First-principles data

SiO2(101) (α-cristobalite, 4.9 single silanols/nm²), band of the symmetric C-H stretch of CH3 bonded to C (mixed with the symmetric C-H stretch of CH2 bonded to C and N; 2 modes per cell) at the reacting site after the step O-SiMe3* + SiH2(NEt2)2 → O-SiH2(NEt2)* + SiMe3(NEt2) (earlier: SiMe3(NMe2) binds at O-H and loses NMe2 as HNMe2), 1.6 nm² cell
functional: DFT (PBEsol)
remark: not checked against measurements; the product may have lower forms; rough, from few k-points
infrared intensity (per cell, summed over both in-plane directions): 14 km/mol